Within r2SCAN, rhombohedral Ca3SeF3 (space group R-3, No. 148) is found to have an average volume of calcium atoms by Bader partitioning of 14.0 Å3, an average volume of selenium atoms by Bader partitioning of 36.0 Å3 and an average volume of fluorine atoms by Bader partitioning of 15.7 Å3.
Within r2SCAN, Zr2NiSi3 (space group Fmmm) is found to have an average volume of zirconium atoms by Bader partitioning of 14.1 Å3, an average volume of nickel atoms by Bader partitioning of 16.0 Å3 and an average volume of silicon atoms by Bader partitioning of 16.9 Å3.
Within r2SCAN, orthorhombic MnFeGe (space group Pnma, No. 62) is found to have an average volume of manganese atoms by Bader partitioning of 11.7 Å3, an average volume of iron atoms by Bader partitioning of 12.1 Å3 and an average volume of germanium atoms by Bader partitioning of 16.2 Å3.
Within r2SCAN, LiTb5Sn3 (space group P63/mcm) is found to have an average volume of lithium atoms by Bader partitioning of 4.4 Å3, an average volume of terbium atoms by Bader partitioning of 21.7 Å3 and an average volume of tin atoms by Bader partitioning of 42.8 Å3.
rhombohedral Cs3PbIn3Br8 (space group R-3m, No. 166) was studied in r2SCAN+rVV10, where its average volume of cesium atoms by Bader partitioning equals 39.5 Å3, its average volume of lead atoms by Bader partitioning equals 25.6 Å3, its average volume of indium atoms by Bader partitioning equals 33.0 Å3 and its average volume of bromine atoms by Bader partitioning equals 42.6 Å3.
Within r2SCAN, tetragonal LaNiBN (space group P4/nmm, No. 129) is found to have an average volume of lanthanum atoms by Bader partitioning of 18.9 Å3, an average volume of nickel atoms by Bader partitioning of 12.2 Å3, an average volume of boron atoms by Bader partitioning of 6.7 Å3 and an average volume of nitrogen atoms by Bader partitioning of 14.2 Å3.
Within r2SCAN, Sc3ZrC2Se2 (space group P3m1) is found to have an average volume of scandium atoms by Bader partitioning of 10.1 Å3, an average volume of zirconium atoms by Bader partitioning of 12.9 Å3, an average volume of carbon atoms by Bader partitioning of 18.1 Å3 and an average volume of selenium atoms by Bader partitioning of 25.8 Å3.
Within r2SCAN, orthorhombic YNi5Ge2 (space group Immm, No. 71) is found to have an average volume of yttrium atoms by Bader partitioning of 14.6 Å3, an average volume of nickel atoms by Bader partitioning of 13.1 Å3 and an average volume of germanium atoms by Bader partitioning of 15.1 Å3.
Within r2SCAN, Sc2MgZn2 (space group P4/mbm) is found to have an average volume of scandium atoms by Bader partitioning of 13.2 Å3, an average volume of magnesium atoms by Bader partitioning of 10.4 Å3 and an average volume of zinc atoms by Bader partitioning of 30.6 Å3.
Sc6SiTe5 (space group C2/m) was studied in r2SCAN, where its average volume of scandium atoms by Bader partitioning equals 12.5 Å3, its average volume of silicon atoms by Bader partitioning equals 32.3 Å3 and its average volume of tellurium atoms by Bader partitioning equals 38.2 Å3.
Within r2SCAN+rVV10, monoclinic Ca2InSbP (space group P21/m, No. 11) is found to have an average volume of calcium atoms by Bader partitioning of 14.9 Å3, an average volume of indium atoms by Bader partitioning of 24.5 Å3, an average volume of antimony atoms by Bader partitioning of 39.2 Å3 and an average volume of phosphorus atoms by Bader partitioning of 37.9 Å3.
Within r2SCAN+rVV10, SbTeSe4 (space group P2/m) is found to have an average volume of antimony atoms by Bader partitioning of 20.2 Å3, an average volume of tellurium atoms by Bader partitioning of 21.8 Å3 and an average volume of selenium atoms by Bader partitioning of 30.0 Å3.
tetragonal CuAu2InTe4 (space group I-42m, No. 121) was studied in r2SCAN+rVV10, where its average volume of copper atoms by Bader partitioning equals 16.7 Å3, its average volume of gold atoms by Bader partitioning equals 28.3 Å3, its average volume of indium atoms by Bader partitioning equals 24.6 Å3 and its average volume of tellurium atoms by Bader partitioning equals 34.6 Å3.
tetragonal ScHfZr (space group I4mm, No. 107) was studied in r2SCAN, where its average volume of scandium atoms by Bader partitioning equals 15.5 Å3, its average volume of hafnium atoms by Bader partitioning equals 28.8 Å3 and its average volume of zirconium atoms by Bader partitioning equals 26.2 Å3.
Within r2SCAN, tetragonal Rh2In2Ga (space group P4/mbm, No. 127) is found to have an average volume of rhodium atoms by Bader partitioning of 18.6 Å3, an average volume of indium atoms by Bader partitioning of 17.6 Å3 and an average volume of gallium atoms by Bader partitioning of 14.7 Å3.
Within r2SCAN, monoclinic Pd8PtIn2 (space group C2/m, No. 12) is found to have an average volume of palladium atoms by Bader partitioning of 15.8 Å3, an average volume of platinum atoms by Bader partitioning of 17.6 Å3 and an average volume of indium atoms by Bader partitioning of 14.6 Å3.